Within hybrid DFT (HSE06), aluminum at the tin position (Al_Sn) in Au3P7Sn (P21/m) (1/4 substitution) is found to have a substitution energy of -0.8 eV.
CoP2Ru(001) (P21/m) (film thickness 11.5 Å) was studied in DFT (r2SCAN), where its calculated band gap equals 0.0 eV.
Within WC, BiP3Rh4S4 (R3) (remark: doubtful: it includes the strain energy of another functional's geometry) is found to have an energy of formation of -0.6 eV per atom.
Within PBE0-1/3, germanium at the phosphorus position (Ge_P) (site 2 of 2) in Al6As3GaP4 (Imm2) (1/8 substitution) is found to have a calculated widest gap near the Fermi level of 1.522 eV and a calculated gap between filled and empty levels of 0.000 eV.
Within DFT (LDA), CHf2Zn(11-20) (R-3m) (film thickness 6.5 Å) is found to have a calculated band gap of 0.0 eV.
Within mTASK, a neutral missing titanium atom (v_Ti) in 3R-lithium titanium disulfide (R-3m) (simulation box of 52 atoms) is found to have a density of states within about 0.4 eV of the Fermi level of 0.398 states/eV per atom.
Within hybrid DFT (HSE06), AuCaIn(100) (Pnma) (film thickness 3.6 Å) (remark: doubtful: it includes the strain energy of another functional's geometry) is found to have a surface energy of 0.8 J/m².
Scandium at the indium position (Sc_In) (site 2 of 3) in ordered In0.5Ga0.5N (Pm) (1/6 substitution) was studied in DFT (r2SCAN), where its substitution energy equals -3.5 eV.
Within PBEsol+DMFT, FeIr2Pt(100) (I-4m2) (film thickness 3.8 Å) is found to have a largest lasting moment of a d shell in the paramagnet of 2.819 μB and a largest instantaneous moment of a d shell of 2.970 μB.
Within DFT (r2SCAN), sulfur at the selenium position (S_Se) in Co2NiSe4 (I41/amd) (1/16 substitution) is found to have a density of states within about 0.4 eV of the Fermi level of 0.524 states/eV per atom.
Within HSE06+D3(BJ), CrS5SeTa2 (Cm) is found to have a net moment of 0.2 μB per atom.
Ag7Pd2 (P-62m) was studied in EAM (force field), where its elastic constant C44 equals 17.66 GPa, its Poisson's ratio (Hill average) equals 0.375, its longitudinal speed of sound in a polycrystal equals 3.723 km/s, its transverse speed of sound in a polycrystal equals 1.663 km/s and its elastic Debye temperature equals 218.3 K.
Within TASK, MgNb2S4(001) (Pnnm) (film thickness 6.7 Å) is found to have a calculated smallest direct gap of 0.306 eV.
A neutral copper antisite on the cerium site in Cu2CeSi2 (I4/mmm) (25-atom cell, μ_i = μ_i(pure element)) was studied in SevenNet-0 (machine-learned potential), where its defect formation energy equals 3.8 eV.
Iodine at the tellurium position (I_Te) (3-fold site) in BaCd2Cs2Te4 (P-1) (1/12 substitution) was studied in vdW-DF3-opt1, where its calculated widest gap near the Fermi level equals 1.152 eV and its calculated gap between filled and empty levels equals 0.000 eV.
Nitrogen at the oxygen position (N_O) in anti-CdI2-type dititanium monoxide (x_N = 11.1%) was studied in SOGGA (remark: doubtful: the average over energy may be far from the value at the Fermi level itself, and can even change the other way), where its density of states within about 0.4 eV of the Fermi level equals 0.458 states/eV per atom.
Within WC, chlorine at the selenium position (Cl_Se) in kesterite-type copper zinc tin selenide (1/20 substitution) (remark: doubtful: it includes the strain energy of another functional's geometry) is found to have a substitution energy of -0.4 eV.
Within DFT (PBEsol), Ba2InPt2(100) (C2/c) (film thickness 10.1 Å) is found to have a density of states within about 0.2 eV of the Fermi level of 0.543 states/eV per atom.
K4InBr4Cl (I4/m) was studied in PET-OMAD-S (machine-learned potential), where its bulk modulus equals 16 GPa.
Within DFT (r2SCAN), Zr2PtSi2Ge (Pmn21) is found to have a density of states within about 0.4 eV of the Fermi level of 0.330 states/eV per atom.
Within DFT (r2SCAN), nitrogen at the sulfur position (N_S) (3-fold site) in Cl2CoS2 (C2/m) (1/12 substitution) is found to have a lattice constant a of 5.880 Å, a lattice constant b of 10.04 Å, a lattice constant c of 7.333 Å, a mean distance from the doped site to its 3 nearest neighbours of 1.796 Å and a change in volume per atom of -2.639 %.
A 2D sheet of Hf3Te2 (I4/mmm) (1-layer slab) was studied in HSE06+D3(BJ) (remark: doubtful: it includes the strain energy of another functional's geometry), where its energy of formation equals -0.6 eV per atom.
Al2SeTeZr2 (P4mm) was studied in DFT (r2SCAN), where its density equals 5.571 g/cm³, its mean distance to the nearest neighbour equals 2.688 Å, its mean distance from Te to its 9 nearest neighbours equals 3.063 Å and its mean distance from Se to its 9 nearest neighbours equals 3.024 Å.
Sodium at the molybdenum position (Na_Mo) in 2H-molybdenum(IV) selenide (1/8 substitution) was studied in HSE06+D3(BJ), where its substitution energy equals 5.2 eV.